Simulation summary

Task: estimate the DFT (PBEsol) result for the (100) surface of LaRh2Si2 in I4/mmm (6.1 Å film).
Answer: density of states within about 0.2 eV of the Fermi level 0.746 states/eV per atom

Task: estimate the r2SCAN+SOC result for the (11-20) face of GaHf4AsN2 in P-6m2, #187 (film 6.6 angstroms in thickness).
Answer: density of states within about 0.2 eV of the Fermi level 0.509 states/eV per atom

Task: estimate the optB88-vdW result for Ru6Mo in C2/m, #12.
Answer: density of states within about 0.2 eV of the Fermi level 1.081 states/eV per atom

Q: What does DFT (PBEsol) give for Al3AuPt2Zr3 in P-62m, #189?
A: The density of states within about 0.2 eV of the Fermi level is 0.513 states/eV per atom, the shear modulus (Hill average) is 62.82 GPa, the Young's modulus (Hill average) is 166.4 GPa, the elastic constant C11 is 231.6 GPa, the elastic constant C12 is 98.40 GPa and the elastic constant C13 is 139.4 GPa.

Task: estimate the DFT (PBEsol) result for LaSb2 in P4/nmm.
Answer: density of states within about 0.2 eV of the Fermi level 0.834 states/eV per atom

Q: What does DFT-LDA give for a free-standing 2D crystal of VZr3Te8 in R-3m, #166 (layer count 2)?
A: The density of states within about 0.2 eV of the Fermi level is 0.521 states/eV per atom, the spin polarisation near the Fermi level is 59.15 % and the largest spin moment on one atom is 1.685 μB.

Q: What does DFT (PBEsol) give for In4La5Sr in P4/mmm, #123?
A: The density of states within about 0.2 eV of the Fermi level is 0.890 states/eV per atom, the shear modulus (Hill average) is 16.14 GPa, the Young's modulus (Hill average) is 42.01 GPa, the elastic constant C11 is 47.73 GPa, the elastic constant C12 is 27.19 GPa and the elastic constant C13 is 31.56 GPa.

Q: What does WC give for the (100) face of InRh8 in I4/mmm, #139 (film 8.1 angstroms in thickness)?
A: The density of states within about 0.2 eV of the Fermi level is 1.810 states/eV per atom.

Task: estimate the r2SCAN meta-GGA result for the (11-20) face of Al5Ni2Co2Ru in Cm, #8 (film 4.1 angstroms in thickness).
Answer: density of states within about 0.2 eV of the Fermi level 0.577 states/eV per atom, spin polarisation near the Fermi level 11.46 % and largest spin moment on one atom 1.563 μB

Task: estimate the r2SCAN+rVV10 result for the (100) face of ZnPt3Ti2 in C2/m, #12 (film 8.2 angstroms in thickness).
Answer: density of states within about 0.2 eV of the Fermi level 0.524 states/eV per atom, spin polarisation near the Fermi level 20.27 % and largest spin moment on one atom 0.597 μB

Task: estimate the r2SCAN+D4+SOC result for the (110) face of In2SbSe in P4/mmm, #123 (film 5.9 angstroms in thickness).
Answer: density of states within about 0.2 eV of the Fermi level 0.296 states/eV per atom

Q: What does HSE06 hybrid DFT give for the (010) face of Ga (elemental gallium) in Cmcm, #63 (film 12.0 angstroms in thickness)?
A: The density of states within about 0.2 eV of the Fermi level is 0.368 states/eV per atom.

Q: What does DFT (PBEsol) give for the (101) face of AgZrSc4 in P4/mmm, #123 (film 9.3 angstroms in thickness)?
A: The density of states within about 0.2 eV of the Fermi level is 1.530 states/eV per atom.

Q: What does BEEF-vdW give for the (100) face of AlGa2PtLa in Imm2, #44 (film 17.0 angstroms in thickness)?
A: The density of states within about 0.2 eV of the Fermi level is 0.601 states/eV per atom.

Q: What does r2SCAN+rVV10 give for ScTi3 in Cmcm?
A: The density of states within about 0.2 eV of the Fermi level is 0.822 states/eV per atom.

Q: What does r2SCAN meta-GGA give for Pt2ScSi in Cmcm, #63?
A: The density of states within about 0.2 eV of the Fermi level is 0.259 states/eV per atom.